Computed values

| crystal | symmetry | method | result |
|---|---|---|---|
| La2NiPd | Amm2, orthorhombic | r2SCAN | electron occupation of the 4d subshell per palladium atom 9.2; occupied Pd 4d band center relative to the Fermi level -3.60 eV |
| NaInTe | Cmcm, orthorhombic | r2SCAN+rVV10 | unsigned quadrupole coupling constant (QCC) of In 363 MHz; highest In NQR frequency 57.9 MHz; principal EFG component Vzz at the Te site -23.1 ×10²¹ V/m²; EFG asymmetry (Te) 0.07 |
| CaScMg2Pd4 | R-3m | r2SCAN | reflectivity (450 nm) 46 %; reflectivity (550 nm) 52 %; reflectivity (633 nm) 58 %; reflectivity (650 nm) 60 % |
| NpCl4F | I4/m | r2SCAN+rVV10 | in-plane electron effective mass m*ab 38 m0 |